DFT results

Ra2GeO4 in I4/mmm, (100) surface, 10.1 Å film
functional: HSE06 hybrid DFT
electron affinity: 1.83 eV

YPd3Ga4 in P4/mmm
functional: r2SCAN meta-GGA
formation energy: -0.64 eV per atom

RuRhZnSn in F-43m, cubic
functional: HSE06 hybrid DFT
density of states within about 0.2 eV of the Fermi level: 0.233 states/eV per atom
mean Fermi velocity: 9.722 10⁵ m/s

Sr₂CaPbSe₄ in P2/m, monoclinic, neutral antisite calcium on the lead sublattice (CaPb), 32-atom simulation cell
functional: DD-RSH-CAM
calculated widest gap near the Fermi level: 3.358 eV
calculated gap between filled and empty levels: 3.358 eV

Tl2PtCl5Br in I4mm, (100) surface, 6.9 Å film
functional: DFT-LDA
remark: doubtful: it includes the strain energy of another functional's geometry
surface energy: 0.15 J/m²

CsBH4 in F-43m, (001) surface, 3.6 Å film
functional: HLE17
electron affinity: 1.29 eV

AlBiS2 in R-3m, (11-20) surface, 7.0 Å film
functional: DFT (PBEsol)
ionization energy: 4.65 eV

α-TeVO₄ (001) surface, 12.1 Å thick layer
functional: HSE12
calculated band gap: 3.27 eV

LuMn₂C₂ in Fddd, orthorhombic
functional: HSE12s
volume: 10.9 Å³ per atom

Ti₄WGe₃ (101) surface in I4/mcm, tetragonal, 11.3 Å thick layer
functional: r2SCAN+SOC
work function: 3.94 eV

Ta₃VO₁₀ in P1, triclinic
functional: vdW-DF
hole mass (harmonic mean over directions): 4.000 m_e

SrLa₂S₂F₄ (100) surface in I4/mmm, tetragonal, 8.0 Å thick layer
functional: r2SCAN meta-GGA
ionization energy: 5.11 eV